Simulation summary

formula, system, functional, remark, result
amorphous InGaZnO4 generated with a cooling rate of 270 K/ps, "O atom (bonded to 2 Ga and 1 Zn; 3.04 Å from the defect) at an O vacancy holding one H (charge -1; as H on metal; the missing O was bonded to 2 In and 2 Ga; nearest metals Ga at 1.8 Å, Ga at 2.3 Å, In at 2.5 Å, Zn at 3.4 Å and In at 3.5 Å)", DFT-r2SCAN, "not checked against measurements; a learned potential made the glass; the structure isn't a minimum in HSE06; it may ionize in a larger cell; metals trap two of the electrons, and in HSE06 such forms are almost never as stable as charge +1; includes a lasting rearrangement of the glass; without the cell's charged background, about 0.2 eV higher per unit of positive charge; with the core hole its sign may differ", initial-state contribution to the O 1s binding energy shift from the average over O atoms in the defect-free film 0.47 eV; initial-state O 1s core-level binding energy shift relative to the same atom in the defect-free structure -0.09 eV
α-quartz SiO2, "Ir_i center, overall spin moment 0 μB when the defect charge is -1, 1 μB when it is -2, metastable arrangement when it is -1", HISS, this method missed its lab check, (-1/-2) CTL above the VBM 6.86 eV; (-1/-2) CTL below the CBM 2.11 eV